First-principles data

| Compound | Symmetry | Case | Theory | Result |
|---|---|---|---|---|
| Nb1 Sb1 Ti1 | #107 | - | DFT-HSE06 | V/N 18.3 Å^3/atom |
| CdAlNO | Pmc21 | - | DFT-PBEsol | theoretical electronic band gap 0.77 eV |
| Cu3 Ge4 O12 Sr1 | #204 | biaxially strained by -1% in the (001) plane | DFT-PBEsol | magnetization M 0.15 μ_B/atom |
| As1 Hf1 Sb1 Ti1 | #186 | - | DFT-r2SCAN | crystallographic density Dx 8.336 g/cm3; ⟨dNN⟩ 2.704 angstrom; lattice parameter a 3.868 angstrom; c lattice constant 13.01 angstrom; mean distance between the antimony site and the 6 closest atoms 2.844 angstrom |